Computed values

Calculations on the band of the O-H stretch of hydrogen-bonded OH bonded to Si (the lower in wavenumber of 2 such; one mode per cell) at the reacting site before the step O-H* + O-MoCl4* → (O)2MoCl3* + HCl (earlier: MoCl5 binds at O-H and loses Cl as HCl) on amorphous SiO2 with 4.1 OH/nm² (computational cell 1.5 nm² in area) with rev-vdW-DF2 (remark: such values missed their lab check in r2SCAN+rVV10; one small patch, and a learned potential made the glass) yield a wave number (harmonic) of 3417 cm^-1.

With r2SCAN+rVV10, we obtain for a loss peak (mostly the Ge-H stretch of GeH bonded to Ge and two Si) in the infrared difference spectrum (after less before, reacting groups only, field normal to the surface, 20 cm-1 line width) of the step CH3* + H* → CH4(g) (at two bonded surface atoms (Ge-CH3 and Ge-H)) on otherwise hydrogen-covered silicon (110) face (computational cell 1.3 nm² in area) (remark: the product may have lower forms) a wave number (harmonic) of 2058 cm^-1.

Calculations on the band of the antisymmetric deformation of CH3 bonded to three Mo (mixed with the umbrella of CH3 bonded to three Mo; the lower in wavenumber of 2 such; one mode per cell) at the reacting site after the step NMe2* → NMe* + CH3* (earlier: NMe2 is adsorbed alone) on pristine Mo(110) slab (computational cell 1.1 nm² in area) with r2SCAN+rVV10 (remark: such values missed their lab check in r2SCAN+rVV10; the product may have lower forms) yield a wave number (harmonic) of 1295 cm^-1 and a vibrational wavenumber in the harmonic approximation with hydrogen exchanged for deuterium of 951 cm^-1.

With rev-vdW-DF2, we obtain for the band of the antisymmetric deformation of CH3 bonded to Al and Hf (the higher in wavenumber of 2 such; one mode per cell) at the reacting site after the step O-H* + AlMe3 → O-AlMe2* + CH4 on hydroxylated m-HfO2(-111) with 2.3 terminal and 2.3 bridging OH groups per nm² (computational cell 1.3 nm² in area) (remark: such values missed their lab check in r2SCAN+rVV10; the product may have lower forms) a wave number (harmonic) of 1415 cm^-1.

Calculations on the band of the antisymmetric C-H stretch of CH3 bonded to Si (the higher in wavenumber of 2 such; 3 modes per cell) at the reacting site after the step O-H* + O-SiMe2(NMe2)* → (O)2SiMe2* + HNMe2 (earlier: SiMe2(NMe2)2 binds at O-H and loses NMe2 as HNMe2) on amorphous InGaZnO4 with 6.9 OH/nm² (computational cell 1.2 nm² in area) with PBEsol (remark: such values missed their lab check in r2SCAN+rVV10; one small patch, and a learned potential made the glass; the product may have lower forms) yield an intensity-weighted mean harmonic frequency of 3040 cm^-1.

With PBEsol, we obtain for the band of the umbrella of CH3 bonded to Si (3 modes per cell) at the reacting site after the step O-H* + SiMe3(NMe2) → O-SiMe3* + HNMe2 on β-Si3N4(0001) covered with OH (6.0 nm⁻²) and NH (6.0 nm⁻²) (computational cell 1.5 nm² in area) (remark: such values missed their lab check in r2SCAN+rVV10; the product may have lower forms) an intensity-weighted mean harmonic frequency of 1223 cm^-1.

Calculations on the band of the C-C stretch of CH3 bonded to C (mixed with the N-C stretch of CH3 bonded to N; the 2nd highest in wavenumber of 3 such; 2 modes per cell) at the reacting site after the step Hf(NEtMe)4 → Hf(NEtMe)3* + NEtMe* on bare Ge(100), with buckled dimers (p(2×2)) (1.3 nm² cell) with r2SCAN+rVV10 (remark: the product may have lower forms) yield an intensity-weighted mean harmonic frequency of 1046 cm^-1.